Computed values

* Ba2SnPbRh2Ge4 (Amm2): LDA (VWN) D(E) averaged from about 0.4 eV below to about 0.4 eV above E_F 0.442 states/eV per atom